{"formula": "orthorhombic SnHfO₄", "sg": "Cmmm", "case": "at 7.5 GPa", "xc": "sX-LDA", "calculated energy gap [eV]": 4.54}
{"formula": "trigonal Ti₅NbC₆", "sg": "P3̄m1", "case": "+3% uniaxial strain along [0001]", "xc": "r2SCAN meta-GGA", "calculated energy gap [eV]": 0.00}
{"formula": "ScAl2N3", "sg": "I-4m2", "case": "at 5 GPa", "xc": "mTASK", "calculated energy gap [eV]": 3.73}
{"formula": "monoclinic BiLaNa₂SeS₃", "sg": "Pm", "xc": "HSE06 hybrid DFT", "calculated energy gap [eV]": 2.39}
{"formula": "cubic gallium(III) phosphide", "xc": "DSH", "calculated energy gap [eV]": 2.29, "observed": "band gap = 2.26 eV (zinc blende, indirect)"}
{"formula": "orthorhombic HgCd₂S₃", "sg": "Imm2", "xc": "HSE06@PBE", "calculated energy gap [eV]": 1.45}
{"formula": "rhombohedral InNaS₂", "sg": "R3̄m", "xc": "HSE06 hybrid DFT", "calculated energy gap [eV]": 2.84, "observed": "band gap = 2.3 eV"}
{"formula": "cubic BaFeO3", "sg": "Pm-3m", "case": "at 6 GPa", "xc": "sX-LDA", "calculated energy gap [eV]": 0.00}
{"formula": "cubic Pt₂GeSi", "sg": "Fm3̄m", "xc": "HSE06 hybrid DFT", "calculated energy gap [eV]": 0.00}
{"formula": "CMo2", "sg": "P-3m1", "case": "+1.5% biaxial strain in the (10-10) plane, other dimensions held", "xc": "HSE06 hybrid DFT", "calculated energy gap [eV]": 0.00, "observed": "unstrained CMo2 (hexagonal, L'3 type, P63/mmc): band gap = 0 eV (a metal, no gap)"}
{"formula": "TaW4Ru", "sg": "Cmm2", "xc": "WC", "calculated energy gap [eV]": 0.00}
{"formula": "tetragonal PtZrO₄", "sg": "I4₁md", "case": "on the lattice of TiPtO4", "xc": "HSE06 hybrid DFT", "calculated energy gap [eV]": 3.17}
{"formula": "10H-silicon carbide", "sg": "P3m1", "case": "at 16 GPa", "xc": "HSE06 hybrid DFT", "calculated energy gap [eV]": 2.94, "observed": "SiC (hexagonal, P63mc) at ambient pressure: band gap = 3.0 eV (293 K)"}
{"formula": "tetragonal Al₂Co₃Mg", "sg": "P4/mmm", "xc": "HISS", "calculated energy gap [eV]": 0.00}
{"formula": "Sr2CN2Cl2", "sg": "C2/m", "xc": "TPSSh", "calculated energy gap [eV]": 5.31}
{"formula": "cubic CoMn", "sg": "Pm3̄m", "case": "+1.2% biaxial strain in the (110) plane", "xc": "DFT (PBEsol)", "calculated energy gap [eV]": 0.00}
{"formula": "orthorhombic ZrHf₂N", "sg": "Immm", "case": "on the lattice of Hf2TiN", "xc": "HSE06 hybrid DFT", "calculated energy gap [eV]": 0.00}
{"formula": "tetragonal PdSrCl₄", "sg": "I4/mcm", "xc": "TM", "calculated energy gap [eV]": 1.01}
{"formula": "tetragonal Ti₄TaC₅", "sg": "I4/m", "xc": "HSE06 hybrid DFT", "calculated energy gap [eV]": 0.00}
{"formula": "SiSO", "sg": "I212121", "xc": "HSE06 hybrid DFT", "calculated energy gap [eV]": 4.74}
{"formula": "rhombohedral Al₃B₂As₅", "sg": "R3m", "xc": "HSE06 hybrid DFT", "calculated energy gap [eV]": 1.27}
{"formula": "tetragonal HgMgSe₂", "sg": "I4̄2d", "case": "+2% uniaxial strain along [001], other dimensions held", "xc": "TM", "calculated energy gap [eV]": 1.00}
{"formula": "tetragonal Zn₂HgCdSe₄", "sg": "P4̄2m", "xc": "SOGGA", "calculated energy gap [eV]": 0.33}
{"formula": "tetragonal CuBaGe₃", "sg": "I4mm", "xc": "DFT (PBEsol)", "calculated energy gap [eV]": 0.00}